DFT results

Measurements on Sb2O3 (phase not stated) find a density of 5.67 g/cm³ (powder, white pigment, printed as relative density). r2SCAN meta-GGA gives antimony(III) oxide (Sb2O3) [P-42_1c, tetragonal] a mass per unit volume of 5.599 g cm⁻³, a mean nearest-neighbour distance of 1.994 Å, a lattice parameter a of 7.974 Å, a c-axis length of 5.438 Å and a mean Sb-site bond distance (CN = 5) of 2.305 Å.
r2SCAN meta-GGA gives Ta5Se4 [I4/m, tetragonal] a mass per unit volume of 12.15 g cm⁻³, a mean nearest-neighbour distance of 2.633 Å, a lattice parameter a of 9.926 Å, a c-axis length of 3.385 Å and a mean radius of the first coordination shell around the tantalum site of 2.765 Å.
r2SCAN meta-GGA predicts that IrSrO3 [Imma, orthorhombic] has a mass per unit volume of 8.765 g cm⁻³, a mean nearest-neighbour distance of 2.101 Å, a lattice parameter a of 5.528 Å, a b-axis length of 7.902 Å, a c-axis length of 5.688 Å and a mean Ir-site bond distance (CN = 6) of 2.025 Å.
rVV10 gives C6BrI2N3O6 [C2, monoclinic] a mass per unit volume of 2.782 g cm⁻³, a mean nearest-neighbour distance of 1.427 Å, a lattice parameter a of 12.11 Å, a b-axis length of 9.656 Å, a c-axis length of 5.580 Å and a lattice parameter β (conventional cell) of 95.74 deg.
r2SCAN meta-GGA gives Al4N3P [R3m, rhombohedral] a mass per unit volume of 3.031 g cm⁻³, a mean nearest-neighbour distance of 1.940 Å, a lattice parameter a of 3.234 Å, a c-axis length of 32.83 Å and a mean radius of the first coordination shell around the aluminum site of 1.940 Å.
r2SCAN meta-GGA gives SnTl4Ca5 [P4/mmm, tetragonal] a mass per unit volume of 6.590 g cm⁻³, a mean nearest-neighbour distance of 3.324 Å and a mean Tl-site bond distance (CN = 14) of 3.557 Å.
GGA-PBEsol gives PdPtFeMn [Imm2, orthorhombic] a mass per unit volume of 12.64 g cm⁻³, a mean nearest-neighbour distance of 2.644 Å, a lattice parameter a of 3.731 Å, a b-axis length of 3.747 Å, a c-axis length of 7.752 Å and a mean Pd-site bond distance (CN = 12) of 2.676 Å.
r2SCAN meta-GGA gives Ti4Zr2NbTaAs4 [Amm2, orthorhombic] a mass per unit volume of 7.756 g cm⁻³, a mean nearest-neighbour distance of 2.684 Å, a lattice parameter a of 5.308 Å, a b-axis length of 5.303 Å, a c-axis length of 14.41 Å and a mean Ta-site bond distance (CN = 5) of 2.731 Å.
rVV10 gives C20H10N4S2 [P-1] a mass per unit volume of 1.548 g cm⁻³, a mean nearest-neighbour distance of 1.210 Å, a lattice parameter a of 3.774 Å, a b-axis length of 7.033 Å, a c-axis length of 15.04 Å and a mean radius of the first coordination shell around the sulfur site of 1.682 Å.
GGA-PBEsol gives Al3CuCo4 [P4mm, tetragonal] a mass per unit volume of 6.697 g cm⁻³, a mean nearest-neighbour distance of 2.419 Å, a lattice parameter a of 2.905 Å, a c-axis length of 11.17 Å and a mean Cu-site bond distance (CN = 9) of 2.484 Å.
r2SCAN meta-GGA gives CuZnPd2Pt4Mg8 [P2/m, monoclinic] a mass per unit volume of 8.732 g cm⁻³, a mean nearest-neighbour distance of 2.706 Å, a lattice parameter a of 7.749 Å, a b-axis length of 4.430 Å, a c-axis length of 7.761 Å and a lattice parameter β (conventional cell) of 110.0 deg.
r2SCAN meta-GGA gives CrHf2NbN4 [I-4m2] a mass per unit volume of 10.65 g cm⁻³, a mean nearest-neighbour distance of 2.174 Å, a lattice parameter a of 4.436 Å, a c-axis length of 8.842 Å and a mean Hf-site bond distance (CN = 6) of 2.222 Å.
Experiment gives ZnWO4 (sanmartinite (wolframite type), P2/c) a density of 7.872 g/cm³ (298 K, X-ray density, X-ray diffraction). r2SCAN meta-GGA predicts that zinc tungstate (ZnWO4) [P-1, triclinic] has a mass per unit volume of 7.859 g cm⁻³, a mean nearest-neighbour distance of 1.878 Å, a lattice parameter a of 4.680 Å, a b-axis length of 4.935 Å, a c-axis length of 5.731 Å and a mean Zn-site bond distance (CN = 4) of 2.054 Å.
r2SCAN+D3(BJ) gives MoZrHfS6 [P-31m, trigonal] a mass per unit volume of 4.966 g cm⁻³, a mean nearest-neighbour distance of 2.491 Å, a lattice parameter a of 6.086 Å and a c-axis length of 11.63 Å.
r2SCAN meta-GGA gives Ni4Ca3Sr [P3m1, trigonal] a mass per unit volume of 3.580 g cm⁻³, a mean nearest-neighbour distance of 2.639 Å, a lattice parameter a of 3.975 Å, a c-axis length of 15.00 Å and a mean Ni-site bond distance (CN = 3) of 2.295 Å.
r2SCAN meta-GGA predicts that Ni9Pt2Ge [I4/mmm, tetragonal] (I4/mmm order with 67% unlike pairs) has a mass per unit volume of 11.75 g cm⁻³, a mean nearest-neighbour distance of 2.532 Å, a lattice parameter a of 5.098 Å and a c-axis length of 21.56 Å.
r2SCAN meta-GGA gives Pt2Pd3Si4 [P3m1] a mass per unit volume of 9.389 g cm⁻³, a mean nearest-neighbour distance of 2.392 Å, a lattice parameter a of 3.621 Å, a c-axis length of 12.80 Å and a mean radius of the first coordination shell around the palladium site of 2.618 Å.
GGA-PBEsol predicts that HoSb2O4I [P4/mmm, tetragonal] has a mass per unit volume of 7.411 g cm⁻³, a mean nearest-neighbour distance of 2.353 Å, a lattice parameter a of 3.799 Å, a c-axis length of 9.304 Å and a mean Sb-site bond distance (CN = 4) of 2.164 Å.
r2SCAN meta-GGA predicts that Nb2Zr3C4 [C2/m, monoclinic] has a mass per unit volume of 6.842 g cm⁻³, a mean nearest-neighbour distance of 2.227 Å, a lattice parameter a of 10.96 Å, a b-axis length of 3.293 Å, a c-axis length of 8.047 Å and a lattice parameter β (conventional cell) of 122.0 deg.
rev-vdW-DF2 predicts that VSnS2Se2 [P-3m1] has a mass per unit volume of 5.005 g cm⁻³, a mean nearest-neighbour distance of 2.547 Å, a lattice parameter a of 3.559 Å, a c-axis length of 11.85 Å and a mean V-site bond distance (CN = 6) of 2.532 Å.
r2SCAN meta-GGA predicts that Bi2Rb6SC4O16 [Fd-3, cubic] has a mass per unit volume of 4.064 g cm⁻³, a mean nearest-neighbour distance of 1.715 Å, a lattice parameter a of 16.06 Å and a mean Rb-site bond distance (CN = 6) of 2.908 Å.
r2SCAN meta-GGA predicts that CdNa2GeSe3Te [Cm, monoclinic] has a mass per unit volume of 4.364 g cm⁻³, a mean nearest-neighbour distance of 2.568 Å, a lattice parameter a of 8.232 Å, a b-axis length of 8.263 Å, a c-axis length of 7.121 Å and a lattice parameter β (conventional cell) of 110.6 deg.
HSE06 hybrid DFT gives Ca2ScNbO6 [Fm-3m] a mass per unit volume of 4.079 g cm⁻³, a mean nearest-neighbour distance of 2.137 Å, a lattice parameter a of 7.996 Å and a mean Ca-site bond distance (CN = 12) of 2.828 Å.
r2SCAN meta-GGA gives Cu4PdAg3Hf4 [Pmm2, orthorhombic] a mass per unit volume of 11.74 g cm⁻³ and a mean nearest-neighbour distance of 2.745 Å.